compound, symmetry, case, method, remark, result, observed
tetragonal Mo10CuRhAl4, I-42m, -, r2SCAN meta-GGA, -, average volume per atom 15.0 Å³ per atom, -
tetragonal V4FeTe4, I4/m, -, DFT (PBEsol), -, average volume per atom 19.3 Å³ per atom, -
monoclinic Ni2TeSe3, C2/m, -, rev-vdW-DF2, -, average DOS within approximately ±0.4 eV of the Fermi level 0.532 states/eV per atom, -
orthorhombic Mn3CdO4, Pmmm, on the lattice of Mg3CdO4, DFT (PBEsol), -, average DOS within approximately ±0.2 eV of the Fermi level 0.474 states/eV per atom; DOS spin polarization near E_F 33.38 %; maximum local spin moment 4.258 Bohr magnetons, -
TiCrIrZn, F-43m, -, optB88-vdW, -, average DOS within approximately ±0.2 eV of the Fermi level 0.254 states/eV per atom; average v_F 2.278 10⁵ m/s; DOS spin polarization near E_F -67.53 %; maximum local spin moment 2.782 Bohr magnetons, -
NiAs-type CoAs, -, -, PET-OMat-S (machine-learned potential), -, formation energy from the elements -0.26 eV atom⁻¹, CoAs (Pnma): formation enthalpy -40.6 kJ/mol (298.15 K)
tetragonal UPdAs2, P4/nmm, -, r2SCAN meta-GGA, -, calculated E_g 0.00 eV, -
In2Ni3As, R-3m, -, HSE06 hybrid DFT, doubtful: it includes the strain energy of another functional's geometry, formation energy from the elements -0.23 eV atom⁻¹, -